DFT results

LaInSe₃ (No. 62), in the unit cell of LaLuSe₃; r²SCAN; low-frequency dielectric constant: 28
Li3Cl2At (Imm2), -1.2% biaxial strain in the (001) plane; r²SCAN; low-frequency dielectric constant: 5
Rb₂SeCl₆ (No. 225); r²SCAN; low-frequency dielectric constant: 7
LiLa₂CuO₂S₂ (No. 115), (100) plane strained biaxially by -0.8%; GGA-PBEsol; low-frequency dielectric constant: 18
Bi₂VSbO₈ (No. 82), at 5 GPa; GGA-PBEsol; low-frequency dielectric constant: 37
La₃NOSe₂ (No. 12); r²SCAN; low-frequency dielectric constant: 20
ZnIn2SiN4 (I-42m); r²SCAN; low-frequency dielectric constant: 11
Ba₃Sc₂Cu₂O₅S₂ (No. 139), uniaxially strained by -2.25% along [001], zero transverse strain; r²SCAN+D3(BJ)-ATM; low-frequency dielectric constant: 20